DFT results

Compound	Method	Remark	Result
Sn(100)/rock salt-structured VC(110) interface	r2SCAN+rVV10	-	reversible work per unit area to separate the interface into two free surfaces 2.09 J/m^2; effective work of adhesion min(W_sep, 2γ_metal) 1.19 J/m^2; wetting angle θ 0 deg
trigonal SiO2(01-11)/cubic C(110)	r2SCAN+rVV10	-	work per unit area to separate the interface into two free surfaces 1.46 J/m^2; interface dipole potential step ΔV -0.47 eV
C2/m Ni3Sn4(100) on P63/mmc Cd(0001)	r2SCAN+rVV10	the work of separation and contact potential missed their lab checks	work per unit area to separate the interface into two free surfaces 1.40 J/m^2; junction contact potential 0.68 eV
Bi(0001)/lithium niobate-structured LiTaO3(11−20) interface	r2SCAN+rVV10	this method failed a lab check: a work of adhesion's change between two substrates	reversible work per unit area to separate the interface into two free surfaces 0.26 J/m^2; effective work of adhesion min(W_sep, 2γ_metal) 0.26 J/m^2; wetting angle θ 100 deg
PdSb2(111)/FeBO3(0001)	r2SCAN+rVV10	this method failed a lab check: work of separation	work per unit area to separate the interface into two free surfaces 0.55 J/m^2
ZrSi2(010)/PdSi(011)	r2SCAN+rVV10	the work of separation and contact potential missed their lab checks	work per unit area to separate the interface into two free surfaces 2.77 J/m^2; junction contact potential -0.61 eV
I4/mmm NbGa3(001) on F-43m InP(100)	r2SCAN+rVV10	this method failed a lab check: work of separation	work per unit area to separate the interface into two free surfaces 1.95 J/m^2
SrMg2As2(0001)/Si(111)	r2SCAN+rVV10	-	work per unit area to separate the interface into two free surfaces 1.28 J/m^2; interface dipole potential step ΔV -1.20 eV
Pcca BiGaO3(100) on I-42d SiO2(110)	r2SCAN+rVV10	-	work per unit area to separate the interface into two free surfaces 1.32 J/m^2; interface dipole potential step ΔV -1.52 eV
ZrB2(11-20)/PdSe(110)	r2SCAN+rVV10	this method failed a lab check: work of separation	work per unit area to separate the interface into two free surfaces 1.46 J/m^2
NbSe3(001)/CaWO4(001)	r2SCAN+rVV10	this method failed a lab check: work of separation	work per unit area to separate the interface into two free surfaces 0.24 J/m^2
Cu2O(110)/TlBiS2(10-14)	r2SCAN+rVV10	-	work per unit area to separate the interface into two free surfaces 1.22 J/m^2
P-62m Pd2Si(10-10) on P21/m TaS3(10-2)	r2SCAN+rVV10	-	work per unit area to separate the interface into two free surfaces 1.11 J/m^2; shortest distance across the interface 2.17 Å; junction contact potential -0.02 eV
Cmcm Pd3S(001) on P63/mmc Lu(10-10)	r2SCAN+rVV10	the work of separation and contact potential missed their lab checks	work per unit area to separate the interface into two free surfaces 4.32 J/m^2; junction contact potential 1.48 eV
Pnma Ir2Si(100) on F-43m GaAs(100)	r2SCAN+rVV10	this method failed a lab check: work of separation	work per unit area to separate the interface into two free surfaces 2.93 J/m^2
Pm-3m FeCo(110) on I4mm Pb2ZrTiO6(100) [perovskite (110)]	r2SCAN+rVV10	this method failed a lab check: work of separation	work per unit area to separate the interface into two free surfaces 1.75 J/m^2
Pn-3m SiC2N4(100) on Fm-3m SrS(100)	r2SCAN+rVV10	-	work per unit area to separate the interface into two free surfaces 0.35 J/m^2
CuAl2(101)/trigonal GeO2(10-11)	r2SCAN+rVV10	this method failed a lab check: work of separation	work per unit area to separate the interface into two free surfaces 1.78 J/m^2
RuAl(110)/LaSb5O12(10-14)	r2SCAN+rVV10	this method failed a lab check: work of separation	work per unit area to separate the interface into two free surfaces 2.02 J/m^2
TbAs(100)/Cu3NbSe4(100)	r2SCAN+rVV10	this method failed a lab check: work of separation	work per unit area to separate the interface into two free surfaces 0.85 J/m^2
I41md NbP(001) on F-43m GaAs(110)	r2SCAN+rVV10	this method failed a lab check: work of separation	work per unit area to separate the interface into two free surfaces 1.29 J/m^2
Fm-3m PbSe(100) on Imma Zn2SnO4(001) [spinel (100)]	r2SCAN+rVV10	-	work per unit area to separate the interface into two free surfaces 0.95 J/m^2; interface dipole potential step ΔV 0.30 eV
AlInAs2(001) [zincblende (100)]/Pb2ZrTiO6(110) [perovskite (100)]	r2SCAN+rVV10	-	work per unit area to separate the interface into two free surfaces 1.69 J/m^2; shortest distance across the interface 1.83 Å; interface dipole potential step ΔV 1.82 eV
In(110)/CaAl4O7(11-1)	r2SCAN+rVV10	this method failed a lab check: work of separation	work per unit area to separate the interface into two free surfaces 0.75 J/m^2